cubic ordered Si0.125Ge0.875 (space group P-43m, cubic) / DFT (PBEsol) / atomic volume 23 Å3/atom